DFT results

Calculations on La3Pd3Pt (space group No. 44) with DFT (r2SCAN) yield a reflectivity at 450 nm of 48 %, a reflectivity at 550 nm of 48 %, a reflectivity at 633 nm of 47 % and a reflectivity at 650 nm of 46 %.
Calculations on C2Hf3N (space group No. 71) with DFT (r2SCAN) yield a reflectivity at 450 nm of 28 %, a reflectivity at 550 nm of 25 %, a reflectivity at 633 nm of 26 % and a reflectivity at 650 nm of 28 %.
Calculations on In3Mg (space group No. 123) with DFT (r2SCAN) yield a reflectivity at 450 nm of 90 %, a reflectivity at 550 nm of 89 %, a reflectivity at 633 nm of 89 % and a reflectivity at 650 nm of 90 %.
Calculations on Sb2ScZr (space group No. 141) with r2SCAN+rVV10 yield a reflectivity at 450 nm of 46 %, a reflectivity at 550 nm of 42 %, a reflectivity at 633 nm of 41 % and a reflectivity at 650 nm of 41 %.
With DFT (r2SCAN), we obtain for CdNi (space group No. 227) a reflectivity at 450 nm of 55 %, a reflectivity at 550 nm of 59 %, a reflectivity at 633 nm of 66 % and a reflectivity at 650 nm of 67 %.
With DFT (r2SCAN), we obtain for Sc3As2Te (space group P63/mmc) a reflectivity at 450 nm of 38 %, a reflectivity at 550 nm of 34 %, a reflectivity at 633 nm of 33 % and a reflectivity at 650 nm of 33 %.
With DFT (r2SCAN), we obtain for AlAsNi6 (space group No. 123) a reflectivity at 450 nm of 58 %, a reflectivity at 550 nm of 66 %, a reflectivity at 633 nm of 68 % and a reflectivity at 650 nm of 68 %.
With DFT (r2SCAN), we obtain for CuPd3Sc2 (space group No. 164) a reflectivity at 450 nm of 39 %, a reflectivity at 550 nm of 41 %, a reflectivity at 633 nm of 43 % and a reflectivity at 650 nm of 43 %.
With DFT (r2SCAN), we obtain for EuGe2Mo2N (space group No. 123) a reflectivity at 450 nm of 49 %, a reflectivity at 550 nm of 55 %, a reflectivity at 633 nm of 51 % and a reflectivity at 650 nm of 51 %.
Calculations on Ru4Ir3 (space group P63/m) with DFT (r2SCAN) yield a reflectivity at 450 nm of 72 %, a reflectivity at 550 nm of 69 %, a reflectivity at 633 nm of 65 % and a reflectivity at 650 nm of 64 %.
Calculations on BiRhTe (space group No. 14) with DFT (r2SCAN) yield a reflectivity at 450 nm of 55 %, a reflectivity at 550 nm of 53 %, a reflectivity at 633 nm of 54 % and a reflectivity at 650 nm of 54 %.
Calculations on Ga7La2Zn (space group No. 115) with DFT (r2SCAN) yield a reflectivity at 450 nm of 61 %, a reflectivity at 550 nm of 61 %, a reflectivity at 633 nm of 62 % and a reflectivity at 650 nm of 63 %.